DFT results

Q: What does HSE06 ΔSCF on r2SCAN+rVV10 geometries give for an F atom (in ClF, which has no bond to the surface; bonded to Cl; accepting an H bond from O) of reacted ClF3 (split into ClF (with no bond to the surface) and 2 × F (on Hf)) on amorphous HfO2 with 6.7 OH per nm² (coverage 0.84 per nm²) (remark: not checked against measurements; one small patch, and a learned potential made the glass; other products may be lower; less sure, as electrons probably drifted into a level that the hole pulls down)?
A: The F 1s XPS chemical shift from gas-phase ClF3 (reference averaged over its chemically distinct F atoms bonded to Cl) is -3.39 eV.